According to one-shot HSE06 on r²SCAN+rVV10 orbitals and geometries, a substrate-free film with 7 layers of cations cut parallel to (001) from a theta-phase Al$_{2}$O$_{3}$ crystal (C2/m) (indexing cell: 11.8 × 2.9 × 5.6 Å, adsorbates: none) (remark: not checked against measurements) has a surface energy per unit area (mean of both faces) of 1.75 J m⁻², an energy relative to the bulk α (corundum, R-3c) phase of 312.5 meV per cation and an energy of the crystal that it was cut from relative to the bulk α (corundum, R-3c) phase of 45.1 meV per cation.

At the PBEsol on r²SCAN+rVV10 geometries level, a cubic MgO (210) slab model (rock salt, Fm-3m, 16 cation layers, no substrate) (before adsorption) (remark: not checked against measurements) shows a surface energy per unit area (mean of both faces) of 1.75 J m⁻², an energy relative to the bulk rock salt (Fm-3m) phase of 267.3 meV per cation and an absolute vacuum-level difference between the two surfaces of 0.00 eV.

According to one-shot HSE06 on r²SCAN+rVV10 orbitals and geometries, an unsupported 6-cation-layer ZrO$_{2}$ (100) slab cleaved from the antipolar Pbca phase (1 adsorbed HF per face per 27 Å² surface unit cell, indices based on a 10.1 × 5.3 × 5.1 Å unit cell) (remark: not checked against measurements) has a surface energy per unit area (mean of both faces, relative to the crystal and free HF at 0 K) of 0.46 J m⁻², a formation energy relative to monoclinic P21/c bulk and gas-phase HF at 0 K of 181.8 meV per cation, a parent-crystal ΔE vs. bulk monoclinic (P21/c) of 54.5 meV per cation and a ΔE per adsorbed HF with respect to the clean film (negative when adsorption is favored) of -2.167 eV.

According to r²SCAN+rVV10, a freestanding Hf$_{0.5}$Zr$_{0.5}$O$_{2}$ membrane with (100) faces and 6 cation layers, derived from the polar oIII polymorph (Pca2_1) (polar axis [001], Hf planes alternating with Zr planes, O → 2 Cl substitution at a coverage of 1 per 26 Å² on each surface) (remark: not checked against measurements) has a surface energy per unit area (mean of both faces, relative to the crystal and free HCl and H2O at 0 K) of 1.20 J m⁻², an energy with respect to the bulk monoclinic (P21/c) phase and isolated HCl and H$_{2}$O molecules at 0 K of 358.1 meV per cation, a parent-crystal ΔE vs. bulk monoclinic (P21/c) of 38.7 meV per cation, a reaction energy relative to the bare film per O replaced by 2 Cl, consuming HCl and releasing H$_{2}$O (negative if favorable) of -1.066 eV, a vacuum-level shift on going from the negatively to the positively polarised face of -0.31 eV and a ΔIP vs. bare film (bulk VBM reference, mean of both surfaces) of 1.28 eV.

According to PBEsol on r²SCAN+rVV10 geometries, a freestanding HfO$_{2}$ membrane with (-111) faces and 5 cation layers, derived from the monoclinic P21/c polymorph (+3% in-plane biaxial strain, unpassivated) (remark: not checked against measurements) has a surface energy per unit area (mean of both faces, relative to the equally strained crystal) of 1.29 J m⁻², an E − E$_{bulk}$(monoclinic P21/c, unstrained) of 446.6 meV per cation, a parent-crystal energy at the film's strain, referenced to the bulk monoclinic P21/c phase at zero strain of 73.2 meV per cation and an absolute vacuum-level difference between the two surfaces of 0.00 eV.

According to LDA on r²SCAN+rVV10 geometries, an unsupported (001) slab of rutile TiO$_{2}$ (space group P42/mnm) containing 10 cation layers (12 adsorbed H$_{2}$O per face in a 2×2 cell (84 Å²)) (remark: the same calculation in r2SCAN+rVV10 missed its lab check) has a surface energy per unit area (mean of both faces, relative to the crystal and free H2O at 0 K) of -1.58 J m⁻² and a ΔE per adsorbed H$_{2}$O with respect to the clean film (negative when adsorption is favored) of -1.385 eV.

At the RPBE//rev-vdW-DF2 level, the (211) facet of Pt$_{2}$Si (space group I4/mmm) (outer planes as cut: Pt/Si/Pt/Pt at depths of 0.0/0.4/0.8/1.7 Å, axes: 4.0 × 4.0 × 6.0 Å) (remark: not checked against measurements) shows a surface energy per unit area of 1.52 J m⁻².

According to r²SCAN+rVV10//rev-vdW-DF2, the (103) facet of Al$_{3}$Nb (space group I4/mmm) (outer planes as cut: Al/Al/Al/Nb at depths of 0.0/0.6/1.2/1.7 Å, axes: 3.8 × 3.8 × 8.6 Å) (remark: not checked against measurements) has a surface energy per unit area (at mid-range chemical potentials) of 2.06 J m⁻².